{"formula": "Y3Cu2Zn4", "sg": "C2/m", "case": "(001) surface, 7.6 Å film", "xc": "r²SCAN", "workfunction [eV]": 3.67}